| Compound | Space group | Case | Functional | Remark | Result |
|---|---|---|---|---|---|
| Ti₂CuGe | P4/mmm | - | PBEsol | - | formation enthalpy -0.42 eV atom⁻¹ |
| Ta2Mo2S7Se | P3m1 | - | OFR2 | - | average DOS within approximately ±0.4 eV of the Fermi level 0.491 states/eV per atom |
| Sr₃Sc₄O₉ | R3 | - | rigid-ion Morse (force field) | doubtful | volume per atom 13.9 Å³/atom |
| hexagonal Mn₃Ge | P6₃/mmc | - | r²SCAN | - | volume per atom 14.1 Å³/atom |
| CdI2-type NiO₂ | - | +0.8% [11̄00] uniaxial strain | r²SCAN+D3(BJ) | - | lowest q = 0 optical phonon frequency ν_opt (minus sign if imaginary) 528.2 cm⁻¹ |
| ordered Cs₀.₅K₀.₅SbS₀.₅Se₁.₅ | P1 | under biaxial strain of -0.75% in the (001) plane | PBEsol | without LO-TO splitting | highest phonon wavenumber at q = 0 (without LO–TO splitting) 317 cm⁻¹ |
| GeTi3O8 | P2/m | - | HSE06 | - | calculated minimum direct band gap 3.175 eV |
| Rb₂K₂HgP₂ | R3̄m | - | PBEsol | - | harmonic average of the effective mass of holes over crystal directions 1.666 m_e; arithmetic mean of the Voigt and Reuss shear moduli 7.85 GPa; VRH-averaged elastic modulus E 20.43 GPa; C11 29.03 GPa; C12 9.92 GPa |